First-principles data

Q: What does r2SCAN give for BaCa₂Zn₂ (space group Cmmm)?
A: The elastic stiffness constant C44 is 15.0 GPa, the elastic stiffness constant C55 is 20.0 GPa and the elastic stiffness constant C66 is 16.6 GPa.

Q: What does r2SCAN give for O₄Rh₂Sr (space group Pnma)?
A: The elastic stiffness constant C11 is 284 GPa, the elastic stiffness constant C12 is 106 GPa, the elastic stiffness constant C13 is 137 GPa, the elastic stiffness constant C22 is 388 GPa, the elastic stiffness constant C23 is 141 GPa and the elastic stiffness constant C33 is 296 GPa.